First-principles data

* ZnMnWBr7 (space group C2, no. 5): r2SCAN+U+rVV10 calculated minimum direct band gap 3.44 eV
* Cs3ScF6 (space group R-3c, no. 167): HSE06 hybrid DFT calculated minimum direct band gap 8.22 eV